According to HSE06, a neutral vacant Si site (site 2 of 3) in tetragonal SnSi$_{9}$ [I$\bar{4}$, #82] (30-atom cell, Sn-rich) (remark: doubtful: it includes the strain energy of another functional's geometry) has an E$_{form}$ of 3.7 eV. At the PET-OMAD-S (machine-learned potential) level, a neutral N vacancy (next to 2 N, 3 Ti and 3 Zr) in HfZr2TiN4 [P3m1] (32-atom cell, from the pure elements) shows an E$_{form}$ of 3.0 eV. According to GGA-PBEsol, a neutral vacant In site in hexagonal Nb$_{4}$InC$_{2}$O [P$\bar{6}$m2, #187] (32-atom cell, from the pure elements) has an E$_{form}$ of 1.9 eV. At the r²SCAN level, a neutral vacant Ti site (10-fold site) in rhombohedral Ti$_{2}$RhNiSb$_{2}$ [R3m, #160] (24-atom cell, from the pure elements) shows an E$_{form}$ of -0.3 eV. At the MACE-MPA-0 (machine-learned potential) level, neutral interstitial H in monoclinic Ga$_{2}$SSe$_{2}$ [Cm, #8] (30-atom cell, from the pure elements) shows an E$_{form}$ of -0.1 eV. According to GGA-PBEsol, a neutral vacant Se site in triclinic NiSe$_{2}$V$_{2}$O$_{10}$ [P$\bar{1}$, #2] (30-atom cell, from the pure elements) has an E$_{form}$ of 4.1 eV. At the GGA-PBEsol level, a neutral vacant P site (next to 1 Nb and 5 Ta) in monoclinic TaNbP$_{2}$ [Pc, #7] (32-atom cell, from the pure elements) shows an E$_{form}$ of 4.6 eV. At the r2SCAN+SOC level, a neutral vacant Sb site (site 2 of 3) in rhombohedral In$_{4}$PSb$_{3}$ [R3m, #160] (32-atom cell, from the pure elements) (remark: doubtful: it includes the strain energy of another functional's geometry) shows an E$_{form}$ of 2.4 eV.